Simulation summary

formula & space group & case & theory & remark & result \\
\hline
orthorhombic Nb$_{16}$Ba$_3$O$_{23}$ & #65 & chlorine interstitial defect & r2SCAN meta-GGA & - & volume that one added Cl atom takes up 19.4 Å³; change of the cell's net moment with one Cl atom added 0.00 μB \\
rock-salt InAs & #225 & chlorine interstitial defect & r2SCAN meta-GGA & with one As atom pushed out of its site & volume that one added Cl atom takes up 46.6 Å³ \\